Computed values

Fe₂CoPt(100) surface (space group I-4m2), 7.2 Å slab by r2SCAN meta-GGA -> N(E) within ~0.2 eV of E_F 0.610 states/eV per atom, spin polarisation in the vicinity of the Fermi level -59.25 %, maximum local spin moment 3.278 Bohr magnetons